Simulation summary

Calculations on LiAuF2 in R-3m with GGA-PBEsol yield a highest zone-centre vibration of the computed cell of 487.3 cm⁻¹.

With MACE-MPA-0 (machine-learned potential), we obtain for MgCdO2 in No. 59 a shear modulus (Hill average) of 62.42 GPa, a Young's modulus (Hill average) of 161.8 GPa, an energy relative to the R-3m structure of 10.50 meV/atom, a Poisson's ratio (Hill average) of 0.296, a longitudinal speed of sound in a polycrystal of 6.001 km/s and a transverse speed of sound in a polycrystal of 3.228 km/s.

With HSE, we obtain for MgSe (magnesium selenide) in No. 160 a calculated smallest direct gap of 3.610 eV. When MgSe (zincblende, F-43m) is measured, the band gap is 4.0 eV.

Calculations on Mg3Sc4Al in No. 123 with MACE-MPA-0 (machine-learned potential) yield a volume of 22.2 Å³/atom.

Calculations on PdPtSn2S8 in P-1 (+3.6% biaxial strain in the (100) plane) with PBEsol+DMFT yield a largest lasting moment of a d shell in the paramagnet of 0.025 μB and a largest instantaneous moment of a d shell of 0.987 μB.

Calculations on Sc3Ni2Zn in No. 123 (+2.4% biaxial strain in the (100) plane) with BLYP yield a density of states within about 0.2 eV of the Fermi level of 0.783 states/eV per atom, an energy relative to the unstrained cell of 9.128 meV/atom and a mean in-plane stress, positive in tension of 3.306 GPa.

With r²SCAN, we obtain for Ag2CdZn3Ga2S8 in No. 1 a volume of 21.2 Å³/atom.

With GGA-PBEsol, we obtain for Cd2ZnSe2Te in I-4m2 a volume of 27.9 Å³/atom.